Calculated properties

With PET-MAD-S 1.6 (machine-learned potential), we obtain for Sn4Si7Ge in Cm a bulk modulus of 65 GPa.
Calculations on InVO3 in R3c with PBEsol yield a magnetic moment of 0.39 μB per atom.